When AgPt (space group P4/mmm) is calculated with PET-OMAD-S (machine-learned potential) (remark: doubtful: the cell and its end members may not have kept one structure), the ΔH<sub>mix</sub> from the Fm-3m end members Pt and Ag is 67.57 meV per atom.